With r2SCAN+D3(BJ)-ATM, we obtain for a neutral In vacancy (site 1 of 8) in a sheet of In8TeS2Se5 (32-atom cell) (remark: doubtful) an electron work function of 5.62 eV.
With MS0, we obtain for neutral antisite Rh on the Ru sublattice in tetragonal RuRh3 in No. 139 (32-atom cell, Rh-rich) (remark: doubtful: it includes the strain energy of another functional's geometry) a ΔEf of -0.02 eV.